Computed values

- PtRu(112̄0) slab (P6̄m2, no. 187), film 5.5 angstroms in thickness: GGA-PBEsol density of electronic states g(E) within roughly 0.2 eV on either side of the Fermi level 1.659 states/eV per atom
- Ni₆Sc₂Si, (100)-oriented slab, slab thickness of about 8 Å, indexed in the ordered cell, Ni atoms nearest the surface replaced with Co: r²SCAN magnetic moment 0.42 Bohr magnetons per atom
- PbSi₂ (P3m1, no. 156), neutral vacant Si site (site 1 of 8), supercell of 36 atoms: GGA-PBEsol density of electronic states g(E) within roughly 0.4 eV on either side of the Fermi level 0.235 states/eV per atom
- NbNa₃Se₄(001) slab (I4̄3m, no. 217), film 18.4 angstroms in thickness: AM05 ionization potential (IP) 5.60 eV
- Pt₂Ni₂Rh (C2/m, no. 12): MVS (remark: doubtful: the average over energy may be far from the value at the Fermi level itself, and can even change the other way) density of electronic states g(E) within roughly 0.4 eV on either side of the Fermi level 1.058 states/eV per atom
- Ca3LaRh4Sn8 (Cm): PET-OMat-S (machine-learned potential) bulk modulus K 65 GPa
- ordered Zn₀.₅Hg₀.₅Pb₄Se₄Te (Amm2, no. 38): PET-OMAD-S (machine-learned potential) (remark: doubtful: the cell and its end members may not have kept one structure) mixing energy relative to HgPb₄Se₄Te and ZnPb₄Se₄Te in the I4mm structure 0.184 meV per atom
- Cu₂NiPd(112̄0) slab (R3̄m, no. 166), film 3.9 angstroms in thickness: AM05 (remark: doubtful: it includes the strain energy of another functional's geometry) surface energy γ 2.34 J/m²
- Pd₁₄VMg (P4/mmm, no. 123), neutral Mg-on-Pd antisite defect (site 1 of 5), supercell of 32 atoms: r²SCAN density of electronic states g(E) within roughly 0.4 eV on either side of the Fermi level 1.074 states/eV per atom, degree of spin polarisation around E_F 18.36 %, net spin magnetization integrated over the cell 2.8 μ_B, maximum local spin moment 1.779 μ_B
- trirutile-type Li₂GeF₆, Pt substitutional on Li, 1/8 substitution: GGA-PBEsol net spin magnetization integrated over the cell 1 μ_B, maximum local spin moment 0.677 μ_B
- BiCdKCl₆ (P312, no. 149): r²SCAN m_e* 1.16 mₑ
- KAsF6 (R-3m), (11-20) surface, 11.2 Å film: r²SCAN electron affinity χ 3.50 eV
- Hf3Co3Ga (Cmcm), neutral Co vacancy (9-fold site), 42-atom cell: vdW-DF2 density of electronic states g(E) within roughly 0.4 eV on either side of the Fermi level 0.872 states/eV per atom
- MoTaTi₄Zr₂Ge₄ (I4mm, no. 107): TM calculated electronic band gap 0.00 eV
- Sc₇Y₇Te₂Se₁₂ (R3, no. 146), widely separated impurity pair: HSEsol density of electronic states g(E) within roughly 0.4 eV on either side of the Fermi level 0.448 states/eV per atom
- Al₃Ir (P6₃/mmc, no. 194), Ta substitutional on Ir, x_Ta = 12.5%: LDA density of electronic states g(E) within roughly 0.4 eV on either side of the Fermi level 0.211 states/eV per atom
- Ge₂Si (P3̄m1, no. 164), neutral vacant Ge site (next to 3 Ge and 1 Si), Ge-rich case, periodic cell with 24 atoms: r²SCAN (remark: doubtful) defect formation enthalpy ΔH_f 2.77 eV
- Ga₈Ag₃Y₃ (C2/m, no. 12), La substitutional on Y (17-fold site), 1/6 substitution: r²SCAN substitutional energy 0.04 eV
- Rh3Cu5 (R-3m), neutral Cu vacancy (site 3 of 3), 32-atom cell: GGA-PBEsol density of electronic states g(E) within roughly 0.4 eV on either side of the Fermi level 0.947 states/eV per atom
- CsRbSrSn2S4 (Cm): HSE06 mean Cs–neighbor distance (12 nearest neighbors) 3.849 Å, mean Rb–neighbor distance (12 nearest neighbors) 3.826 Å
- SrS, (001)-oriented slab, ~15 Å thick, outermost Sr replaced by Cd: GGA-PBEsol ionization potential (IP) 6.06 eV
- Cd2HgSe3 (R3), neutral Cd vacancy (site 2 of 2), 24-atom cell: GGA-PBEsol (remark: doubtful: the moment doesn't fit the electron count, so bands are partly filled on this k-mesh) net spin magnetization integrated over the cell 1.161 μ_B, maximum local spin moment 0.148 μ_B
- ZnPdNbTi(110) slab (P4mm, no. 99), film 5.9 angstroms in thickness: r²SCAN mean nearest-neighbor separation 2.671 Å, slab thickness d between the centres of the outermost atoms 4.065 Å, shortest interatomic contact 2.648 Å
- rutile NiF₂, O substitutional on F, 1/16 substitution: r²SCAN (remark: doubtful: the run may have ended in a false, metastable or unconverged electronic or spin state) substitutional energy 2.75 eV